First-principles data

Crystal & Space group & Case & Method & E$_{vac}$ − E$_{CBM}$ [eV] \\
\hline
CoC$_4$N$_2$H$_4$Cl$_2$ & Cmmm, #65 & two-dimensional (2D) nanosheet, 2 layers & r²SCAN+rVV10 & 4.41 \\
LiBaP & P-6m2, #187 & (11-20) facet, 13.1 Å film & r²SCAN & 1.84 \\
MgInBr$_3$ & Pnma, #62 & (001) facet, 15.1 Å film & GGA-PBEsol & 3.85 \\
MgZn$_3$O$_4$ & P2$_1$/m, #11 & (010) facet, 7.5 Å film & DFT-LDA & 4.93 \\